Computed values

We ran DFT-r2SCAN on Li(i) in polar orthorhombic zirconium oxide (remark: this charge state isn't settled) and found that its Bader charge on Li for defect charge state q = -1 is 0.84 e.
When Li(Si) in disilicon dinitride oxide (Si2ON2) in Cmc21 is calculated with DFT-r2SCAN, the Bader charge on Li for defect charge state q = +3 is 0.91 e, the Bader charge on Li for defect charge state q = +1 is 0.91 e, the Bader charge on Li for defect charge state q = 0 is 0.87 e, the Bader charge on Li for defect charge state q = -1 is 0.87 e and the Bader charge on Li for defect charge state q = -3 is 0.87 e.
We ran DFT-r2SCAN on Li(Ge) in zinc-blende GeSi in F-43m and found that its Bader charge on Li for defect charge state q = 0 is 0.83 e, its Bader charge on Li for defect charge state q = -1 is 0.86 e and its Bader charge on Li for defect charge state q = -2 is 0.86 e.
We ran DFT-r2SCAN on Li(i) in silicon carbodiimide nitride (Si2CN4) in Aea2 (remark: this charge state isn't settled) and found that its Bader charge on Li for defect charge state q = -1 is 0.90 e, its Bader charge on Li for defect charge state q = -2 is 0.90 e and its Bader charge on Li for defect charge state q = -3 is 0.90 e.
We ran r²SCAN+rVV10 on a top Li atom (originally bonded to 5 F) carrying 1 CH3 (the surface has 1 F fewer) on LiF(100) facet (1.18 nm² slab cell) and found that its Bader net atomic charge (NAC) of Li is 0.91 e, its total net charge on the ligands (Bader) is -0.86 e, its outward shift of the Li atom is 0.03 Å, its minimum bond length of the Li atom to the surface is 1.95 Å and its number of remaining Li–surface bonds is 4.
We ran DFT-r2SCAN on Li(Si) in α-trisilicon tetranitride (substitutional on Wyckoff letter c (multiplicity 6), nitrogen coordination number 4, mean neighbour distance 1.74 Å) (remark: this charge state isn't settled) and found that its Bader charge on Li for defect charge state q = +3 is 0.91 e, its Bader charge on Li for defect charge state q = +2 is 0.89 e, its Bader charge on Li for defect charge state q = 0 is 0.89 e, its Bader charge on Li for defect charge state q = -1 is 0.88 e and its Bader charge on Li for defect charge state q = -3 is 0.87 e.